Calculated properties

hexagonal AlO(NO3) [P6_1], start: r²SCAN by GW (G0W0 from r²SCAN) -> theoretical band gap 7.81 eV
trigonal BaRu2O6 [P-31m], (11-22)-oriented surface by DFT (r2SCAN) -> surface energy 0.76 J/m2
orthorhombic Mn4SiB2 [Cmmm] by DFT (r2SCAN) -> gain of a non-collinear order over the lowest collinear one 0.0 meV per magnetic atom, gain of a non-collinear order with the crystal held 0.0 meV per magnetic atom, gain of a non-coplanar order over the lowest flat or collinear one 0.0 meV per magnetic atom, gain of the lowest order found, collinear or not, over the try's own 0.0 meV per magnetic atom, net moment per magnetic atom with spins free to turn 0.00 μB, magnetisation with spins free to turn 0.00 T
orthorhombic Ca2MgO3 [Immm] by DFT (r2SCAN) -> density 3.26 g/cm³, energy above competing phases 268 meV/atom, cohesive energy 5.27 eV/atom
CrAgAl2 [P4/mmm] by DFT (r2SCAN) -> largest atomic moment 2.48 μB, magnetisation 0.00 T, size of the spin polarisation at Fermi level 0.00 %, lead of parallel spins over the best other order -21 meV per magnetic atom
AgNiPS4 [P-1] by r²SCAN+rVV10 -> net magnetic moment 0.00 μB/atom
monoclinic Ti6VMn6Fe2Ga2Si [C2/m] by DFT (r2SCAN) -> volume 13.9 Å³/atom
monoclinic BiFeO3 (bismuth ferrite) [Cc] by DFT (r2SCAN) -> lead of parallel spins over the best other order -209 meV per magnetic atom
triclinic Ag3Ga2P3 [P1] by r²SCAN+rVV10 -> density 6.06 g/cm³, energy above competing phases 60 meV/atom, cohesive energy 3.48 eV/atom, states at Fermi level 0.12 per eV per atom
triclinic Au2OsO6 [P-1], no spin by DFT (r2SCAN) -> formation energy -0.51 eV/atom
triclinic Ca2Y2O5 [P-1] by DFT (r2SCAN) -> formation energy -3.48 eV/atom
rhombohedral PbBiTe3 [R-3] by r²SCAN+rVV10 -> bulk modulus 25 GPa
rhombohedral Pr4RuPt7 [R-3m] by DFT (r2SCAN) -> density 14.40 g/cm³, energy above competing phases 43 meV/atom, states at Fermi level 0.66 per eV per atom
triclinic Ni(BF4)F2 [P-1] by r²SCAN+U -> theoretical least direct gap 0.80 eV
orthorhombic Fe2GeO5 [Pmc2_1], transition: Néel by HSE06 fit to orders, Monte Carlo -> Néel temperature by the fit to orders in HSE06 181 K
monoclinic CuZn3O3 [Cm] by DFT (r2SCAN) -> theoretical band gap 0.00 eV